Simulation summary

In₂Al₃P₄Sb (space group R3m) was studied in DSH, where its calculated energy gap equals 1.34 eV.
Zr₂RuHg (space group P4/mmm) was studied in HSE06, where its calculated energy gap equals 0.00 eV.